[hybrid DFT (HSE06)] 3C-SiC in F-43m, Na on Si's site, with the pure elements as reservoirs (remark: not checked against measurements): formation energy with Fermi level at valence band top (charge +1) = 7.16 eV